{"formula": "trimethylsiloxy-functionalized α-cristobalite SiO2(101) (2.4 OSiMe3 and 2.4 OH per nm²) with adsorbed CF2", "case": "molecular adsorbate, areal density 0.61 nm⁻²", "xc": "RPBE-D3//r2SCAN+rVV10", "remark": "not checked against measurements; one of several forms of this termination; at best metastable, as a reacted form is lower in r2SCAN+rVV10", "electronic adsorption energy ΔE_ads, exothermic negative [eV]": -0.24}